{"formula": "ordered Ge0.5Si0.5O2", "sg": "C2", "xc": "r²SCAN", "calculated electronic band gap [eV]": 4.99}
{"formula": "HfSeTe", "sg": "P3m1", "xc": "DFT-LDA", "volume [Å³/atom]": 25.7}
{"formula": "tungsten molybdenum rhenium sulfide WMo2ReS8", "case": "free-standing 2D crystal, -1.2% biaxial strain in its plane", "xc": "GGA-PBE", "near-Fermi-level density of states (DOS, window half-width ≈ 0.2 eV) [states/eV per atom]": 0.408, "strain energy per atom [meV/atom]": 3.595, "mean in-plane stress (σxx + σyy)/2 (negative in compression) [N/m]": -1.500}
{"formula": "V2RuFe intermetallic", "sg": "P4/mmm", "case": "-0.8% biaxial strain in the (100) plane", "xc": "GGA-PBEsol", "cell parameter along the c axis [angstrom]": 5.729, "mass per unit volume [g/cm³]": 8.769, "avg. NN distance rNN [angstrom]": 2.493, "shortest bond length from Fe to its first coordination sphere [angstrom]": 2.469, "longest Fe bond length in the first coordination shell [angstrom]": 2.469, "ε⊥ (normal to the (100) plane) [%]": 0.912}
{"formula": "hafnium zirconium vanadium sulfide HfZr2VS8", "sg": "P-4m2", "xc": "MACE-MPA-0 (machine-learned potential)", "remark": "without LO-TO splitting", "ω_max(Γ) [cm^-1]": 323}
{"formula": "Ga5AlN6", "sg": "R3", "case": "+1.6% uniaxial strain along [0001]", "xc": "GGA-PBE", "average electron effective mass [mₑ]": 0.18}
{"formula": "CsF6HgMnRb", "sg": "I-4m2", "xc": "GGA-PBEsol", "volume [Å³/atom]": 19.7}
{"formula": "YZnGaO4", "sg": "R3m", "case": "+1.6% biaxial strain in the (10-10) plane", "xc": "GGA-PBEsol", "remark": "doubtful", "directional harmonic mean hole mass ⟨1/mh*⟩⁻¹ [mₑ]": 1.629}
{"formula": "titanium vanadium oxide TiVO4", "sg": "P21/c", "xc": "r²SCAN", "a-axis lattice constant [angstrom]": 5.417, "cell length b [angstrom]": 4.534, "cell parameter along the c axis [angstrom]": 5.418, "mass per unit volume [g/cm³]": 4.448, "avg. NN distance rNN [angstrom]": 1.917, "β (conventional cell) [degrees]": 114.0}
{"formula": "ordered Ga2Sb0.5P1.5As", "sg": "Cm", "case": "-1% biaxial strain in the (001) plane", "xc": "GGA-PBEsol", "a-axis lattice constant [angstrom]": 12.62, "cell length b [angstrom]": 3.909, "cell parameter along the c axis [angstrom]": 10.35, "mass per unit volume [g/cm³]": 4.759, "avg. NN distance rNN [angstrom]": 2.404, "shortest bond length from Ga to its first coordination sphere [angstrom]": 2.338}
{"formula": "titanium palladium aluminum phosphide Ti2Pd2AlP", "sg": "R3m", "xc": "GGA-PBE", "average electron effective mass [mₑ]": 2.07}
{"formula": "lithium hafnium molybdenum oxide Li2HfMoO6", "sg": "R-3", "xc": "HSE06@PBE", "calculated direct band gap [eV]": 4.266}